Simulation summary

| Crystal | Symmetry | Functional | Remark | K/μ | Compressional wave velocity [km/s] | Transverse sound velocity [km/s] | Average acoustic velocity [km/s] | TD [K] | κph,min [W m-1 K-1] |
|---|---|---|---|---|---|---|---|---|---|
| CaFe₂B₆ | Immm | r2SCAN | metallic, and in good metals electrons carry most of the heat | 1.25 | 9.68 | 6.03 | 6.64 | 954 | 2.8 |
| Cd₂BeO₃ | Cmc2₁ | r2SCAN | - | 3.27 | 5.48 | 2.55 | 2.88 | 373 | 1.1 |